We ran PET-OMat-S+D3(BJ) (machine-learned potential) on Ga2AlN3 (space group P3m1, no. 156) (biaxially strained by +0.5% in the (0001) plane) and found that its energy relative to the unstrained cell is 0.788 meV/atom and its mean in-plane stress, positive in tension is 2.151 GPa. We ran GGA-PBEsol on ordered TiSi0.5Ge0.5 (space group Pmmm, no. 47) (remark: without LO-TO splitting) and found that its highest zone-center phonon frequency is 369 cm⁻¹. We ran rVV10 on an atomically thin sheet of ordered As2S0.5Se2.5 and found that its ionization potential is 5.35 eV. When Sr2HfTiO6 (space group Fm-3m) is calculated with PET-MAD-S 1.6 (machine-learned potential), the volume is 12.9 Å³ per atom. We ran GFN1-xTB (tight binding) on HfSi5C6 (space group P3m1, no. 156) and found that its mean electron effective mass is 4.20 electron masses. When Mn6IrNiN2 (space group Fm-3m, no. 225) is calculated with GGA-PBE, the volume is 11.5 Å³ per atom. We ran GGA-PBEsol on Ge6Si5C (space group P3m1) (-0.8% biaxial strain in the (11-20) plane) and found that its density of states within about 0.4 eV of the Fermi level is 0.093 states/eV per atom, its energy relative to the unstrained cell is 1.559 meV/atom and its mean in-plane stress, positive in tension is -1.569 GPa. When CuGaSTe (space group R3m, no. 160) (under uniaxial strain of -1% in the [0001] direction) is calculated with GGA-PBEsol, the volume is 22.1 Å³ per atom. When Ga2ScBN4 (space group P3m1) (on the lattice of Ga2AlBN4) is calculated with optB88-vdW (remark: doubtful), the hole mass (harmonic mean over directions) is 0.638 m_e. When Mg2HfSnO6 (space group P4/mmm, no. 123) is calculated with GGA-PBEsol, the density is 5.675 g/cm³, the mean distance to the nearest neighbour is 2.162 Å, the lattice constant a is 4.024 Å, the lattice constant c is 7.983 Å and the mean distance from the Mg site to its 12 nearest neighbours is 2.838 Å. We ran r²SCAN on ordered W0.5Mo0.5O3 (space group Imma, no. 74) and found that its longest distance from Mo to its first shell of neighbours is 1.897 Å. We ran PBE0 on cubic GeTe (space group Fm-3m) (remark: doubtful) and found that its calculated smallest direct gap is 1.034 eV. When SnGeSi2O8 (space group Pmmm, no. 47) is calculated with DFT-LDA, the hole mass (harmonic mean over directions) is 1.308 m_e. We ran HSE06@PBE on Li2IrO3 (space group C2/m, no. 12) (remark: doubtful: the step to a band edge, which was taken from another method's bands, may not hold here) and found that its calculated band gap is 1.69 eV. We ran GGA-PBEsol on Mg7Sn (space group P-6m2, no. 187) and found that its formation energy is -0.06 eV per atom. When VNbSe4 (space group P-6m2, no. 187) (biaxially strained by -1.6% in the (0001) plane) is calculated with PBE+D3(BJ), the volume is 19.7 Å³ per atom.